At the DFT (PBEsol) level, C6 Pb1 Si5 (space group P3m1) shows a volume of 11.5 Å³ per atom.
According to DFT (PBEsol), arsenopyrite-type cobalt diantimonide (uniaxial [100] strain of +1.2%) has a calculated band gap of 0.00 eV. In experiments on unstrained CoSb2 (P21/c), the band gap is 0.17 eV (thermal gap).
At the DFT (PBEsol) level, AuPdZn2 (space group Fm-3m) shows an average DOS within approximately ±0.2 eV of the Fermi level of 0.309 states/eV per atom and an average Fermi velocity of 11.43 10⁵ m/s.
At the AM05 level, Ga4 In1 (space group P4/nbm) shows a calculated band gap of 0.00 eV.